Crystal; Method; Remark; Result
surface reaction Ti(CH₃CH(CH₂)CH₃)Br₃(ads) → TiBr₃(ads) + CH₃CH(CH₂)CH₃(ads) on Al-terminated Al₃Ti(110); harmonic transition-state theory on RPBE//rev-vdW-DF2; -; "log10(kf/s⁻¹) at 200 °C 9.5; log10(kf/s⁻¹) at 300 °C 10.1; log10(kf/s⁻¹) at 400 °C 10.5"
surface reaction Al(N(CH₃)₂)2Cl(ads) → Al(N(CH₃)₂)2(ads) + Cl(ads) on RhAl(110) with mixed Al/Rh termination; harmonic transition-state theory on rev-vdW-DF2; this method missed its lab check on barriers; "log10(kf/s⁻¹) at 200 °C 8.8; log10(kf/s⁻¹) at 300 °C 9.7; log10(kf/s⁻¹) at 400 °C 10.4; log10 kb (s⁻¹ per site, unit coverages) at 300 °C 10.6; log10 of the reactive sticking coefficient at 300 °C 0.0"